Simulation summary

With WC, we obtain for a slab cut parallel to the (10-10) plane of aluminum arsenide (AlAs) (approximately 14 Å thick) a VBM depth below vacuum of 5.33 eV.
With DFT (LDA), we obtain for a two-dimensional crystal of ordered WS1.5Te0.5 [Pmn2_1] (layer count 2) (remark: doubtful) a VBM depth below vacuum of 5.99 eV.
With DFT (PBE), we obtain for a (11-20)-oriented surface of MgCdZnO3 [P3m1] (t_film = 4.7 Å) a VBM depth below vacuum of 5.37 eV.
Calculations on a sheet of Mo3SeS5 [Cm] (2 layers) with vdW-DF-cx (remark: doubtful) yield a VBM depth below vacuum of 5.18 eV.
With DFT (PBE), we obtain for a two-dimensional crystal of PbZnO2 [P4mm] (1 ML) (remark: doubtful) a VBM depth below vacuum of 4.09 eV.
Calculations on a (10-10)-oriented surface of Ga3AlIn2N6 [P31m] (t_film = 4.9 Å) with optB88-vdW yield a VBM depth below vacuum of 5.26 eV.
With DFT (PBE), we obtain for a (010)-oriented surface of indium monotelluride (InTe) [C2/m] (t_film = 8.9 Å) a VBM depth below vacuum of 4.95 eV.
With DFT (PBE), we obtain for a (110)-oriented surface of ScYN2 [P4/mmm] (t_film = 9.4 Å) a VBM depth below vacuum of 3.09 eV.
With DFT (r2SCAN), we obtain for a (001)-oriented surface of TiMoN2O2 [C2/m] (t_film = 18.9 Å) a VBM depth below vacuum of 6.61 eV.
With HSEsol, we obtain for a two-dimensional crystal of stannous oxide (SnO) [Pmn2_1] (1 ML) a VBM depth below vacuum of 6.09 eV. Experimentally, SnO (P4/nmm) has an ionisation energy of 4.65 eV (film, p-type, measured in air, photoelectron spectroscopy in air).
Calculations on a (11-20)-oriented surface of Sr2Cl2BrI [R3m] (t_film = 9.6 Å) with revPBE+D3 yield a VBM depth below vacuum of 6.24 eV.
With DFT (LDA), we obtain for a sheet of HfSSe [P3m1] (2 layers) (remark: doubtful) a VBM depth below vacuum of 6.03 eV.
Calculations on a two-dimensional crystal of SnGeS2Se2 [Cm] (1 ML) with PBE+D3(BJ) yield a VBM depth below vacuum of 5.84 eV.
With DFT (PBEsol), we obtain for a (110)-oriented surface of ordered Hf0.5Ti0.5O2 [I4_1md] (t_film = 4.7 Å) a VBM depth below vacuum of 7.83 eV.
With DFT (r2SCAN), we obtain for a (10-10)-oriented surface of cinnabar cadmium telluride [P3_121] (t_film = 5.2 Å) a VBM depth below vacuum of 5.55 eV. Experimentally, CdTe (F-43m) has an ionisation energy of 5.7 eV.
Calculations on a (010)-oriented surface of InGa2As3 [Imm2] (t_film = 18.3 Å) with MS2 yield a VBM depth below vacuum of 5.03 eV.
Calculations on a two-dimensional crystal of ordered InTe0.5Se0.5 [Cm] (1 ML) with r²SCAN+D3(BJ) (remark: doubtful) yield a VBM depth below vacuum of 5.95 eV.
Calculations on a slab cut parallel to the (110) plane of gallium antimonide (GaSb) (thickness of about 11 Å, with substitution of the outermost Sb by As) with PBE0@PBE yield a VBM depth below vacuum of 5.27 eV.
Calculations on a two-dimensional crystal of boron nitride (BN) [P-6m2] (1 ML) with DFT (r2SCAN) yield a VBM depth below vacuum of 6.06 eV.
With WC, we obtain for the (11-20) surface of CsRbH2 [R-3m] (11.0 Å film) a VBM depth below vacuum of 3.01 eV.
Calculations on the (11-20) surface of B3As2Sb [P3m1] (3.5 Å film) with WC yield a VBM depth below vacuum of 5.10 eV.
With WC, we obtain for a two-dimensional crystal of ZrSn2S6 a VBM depth below vacuum of 6.65 eV.
With hybrid DFT (HSE06), we obtain for a (11-20)-oriented surface of ScInAl2N4 [P3m1] (t_film = 5.0 Å) a VBM depth below vacuum of 5.31 eV.
Calculations on a (11-20)-oriented surface of ZrSiC2 [P3m1] (t_film = 8.2 Å) with HSE06@PBE (remark: doubtful: the cells may differ in a second way, such as a distortion that only some of them made, so their differences needn't come from the stated change) yield a VBM depth below vacuum of 3.85 eV.